amorphous SiO2 with 4.1 OH per nm², reaction [C5H13O2Si]* + Mo(cht)(CO)3 → [C5H13O2Si]Mo(cht)(CO)2* + CO (Mo(cht)(CO)3 = tricarbonyl(cycloheptatriene)molybdenum) at a full inhibitor layer of trimethoxy(propyl)silane (bound by Si(nPr)(OMe)3 + H* → SiC5H13O2* + CH4O; 2.8 per nm²), 1.45 nm² cell by ωB97M-V//r2SCAN+rVV10 (remark: not checked against measurements; an unconfirmed saddle; one patch of a glass that a learned potential made; the slab has a lower form) → transition-state energy (relative to the separated reactants) 0.98 eV, activation barrier (from the adsorbed state) 1.63 eV